Simulation summary

Compound; Space group; Functional; Remark; Electron effective mass [electron masses]
Fr3Y2LuS6; C2/m, no. 12; DFT-PBEsol; doubtful; 0.43